Simulation summary

formula & space group & case & method & electron effective mass [electron masses] \\
\hline
α-V2O5 & Pmmn & +1.5% biaxial strain in the (100) plane & PBE & 3.28 \\
cubic double perovskite Cs₂AgInBr₆ & - & - & r2SCAN & 0.21 \\
ordered Ge₀.₂₅Si₀.₇₅O₂ & C2 & uniaxial [010] strain of -1.6% & r2SCAN & 0.58 \\
TaNbO₅ & P2₁/m & [001]–[010] shear strain: +2.25% & PBEsol & 0.58 \\